DFT results

r²SCAN run on monoclinic hafnium(IV) oxide (No. 14), (N_O + Sc_Hf) complex, charge +1, at a 3-fold site of O, C1 symmetry, atom: the defect's N, with 1 O, 1 Sc and 1 Hf as neighbours finished: highest single-atom vibrational wavenumber with all other atoms frozen = 753 cm⁻¹, Einstein wavenumber along the intermediate principal axis (all other atoms fixed) = 548 cm⁻¹, Einstein wavenumber along the softest principal axis (all other atoms fixed) = 328 cm⁻¹
r²SCAN run on 4H-SiC (P63mc), interstitial H next to interstitial N, 4H polytype, charge +1, Cs symmetry, atom: the defect's N, with 1 C and 2 Si as neighbours finished: highest single-atom vibrational wavenumber with all other atoms frozen = 1070 cm⁻¹, Einstein wavenumber along the intermediate principal axis (all other atoms fixed) = 827 cm⁻¹, Einstein wavenumber along the softest principal axis (all other atoms fixed) = 356 cm⁻¹
r²SCAN run on quartz (silicon(IV) oxide) (No. 154), O_i defect, charge -1, C1 symmetry, atom: the defect's O, with 2 Si and 1 O as neighbours finished: highest single-atom vibrational wavenumber with all other atoms frozen = 655 cm⁻¹, Einstein wavenumber along the intermediate principal axis (all other atoms fixed) = 560 cm⁻¹, Einstein wavenumber along the softest principal axis (all other atoms fixed) = 292 cm⁻¹
HSE06 at r2SCAN's lattice run on β-trisilicon tetranitride (No. 176), (O_N + O_i) complex, charge 0, Cs symmetry, atom: the defect's O with the longer distance to its nearest Si, with 2 Si as neighbours finished: highest single-atom vibrational wavenumber with all other atoms frozen = 871 cm⁻¹
PBEsol at r2SCAN's lattice run on β-gallium sesquioxide (No. 12), F_O defect, charge +1, at a 3-fold site of O, Cs symmetry, atom: the defect's F, with 3 Ga as neighbours finished: highest single-atom vibrational wavenumber with all other atoms frozen = 392 cm⁻¹
r²SCAN run on monoclinic indium gallium zinc oxide (No. 10), (H_i + O_i) complex, Ga and Zn ordered in rows, charge +1, C1 symmetry, atom: the defect's O, with 1 O, 1 Ga and 1 In as neighbours finished: highest single-atom vibrational wavenumber with all other atoms frozen = 715 cm⁻¹, Einstein wavenumber along the intermediate principal axis (all other atoms fixed) = 596 cm⁻¹, Einstein wavenumber along the softest principal axis (all other atoms fixed) = 205 cm⁻¹
r²SCAN run on alpha-Al2O3 (R-3c), interstitial H next to interstitial H, charge +2, C1 symmetry, atom: the other of the defect's two H, with 1 O as neighbours finished: highest single-atom vibrational wavenumber with all other atoms frozen = 3160 cm⁻¹, Einstein wavenumber along the intermediate principal axis (all other atoms fixed) = 1221 cm⁻¹, Einstein wavenumber along the softest principal axis (all other atoms fixed) = 988 cm⁻¹
r²SCAN run on monoclinic zirconium(IV) oxide (No. 14), (C_O + Mg_Zr) complex, charge +4, at a 3-fold site of O, C1 symmetry, atom: the defect's C, with 3 O, 1 Mg and 2 Zr as neighbours finished: highest single-atom vibrational wavenumber with all other atoms frozen = 1390 cm⁻¹, Einstein wavenumber along the intermediate principal axis (all other atoms fixed) = 1239 cm⁻¹, Einstein wavenumber along the softest principal axis (all other atoms fixed) = 716 cm⁻¹
r²SCAN run on elemental silicon, (Al_Si + C_i) complex, charge 0, C2v symmetry, atom: the defect's Al, with 1 C and 4 Si as neighbours finished: highest single-atom vibrational wavenumber with all other atoms frozen = 457 cm⁻¹, Einstein wavenumber along the intermediate principal axis (all other atoms fixed) = 406 cm⁻¹, Einstein wavenumber along the softest principal axis (all other atoms fixed) = 142 cm⁻¹
r²SCAN run on germanium, H_i defect, at the measured lattice, charge -1, C3v symmetry, atom: the defect's H, with 1 Ge as neighbours (remark: the cell may be too small) finished: highest single-atom vibrational wavenumber with all other atoms frozen = 1423 cm⁻¹, Einstein wavenumber along the intermediate principal axis (all other atoms fixed) = 743 cm⁻¹, Einstein wavenumber along the softest principal axis (all other atoms fixed) = 741 cm⁻¹
r²SCAN run on zinc monoxide, (Li_Zn + N_O) complex, charge -1, C3v symmetry, atom: the defect's N, with 3 Zn and 1 Li as neighbours finished: highest single-atom vibrational wavenumber with all other atoms frozen = 588 cm⁻¹, Einstein wavenumber along the intermediate principal axis (all other atoms fixed) = 586 cm⁻¹, Einstein wavenumber along the softest principal axis (all other atoms fixed) = 342 cm⁻¹
RPBE at r2SCAN's lattice run on cubic diamond (carbon), (B_C + Ge_C) complex, charge +1, C3v symmetry, atom: the defect's B, with 3 C and 1 Ge as neighbours finished: highest single-atom vibrational wavenumber with all other atoms frozen = 1028 cm⁻¹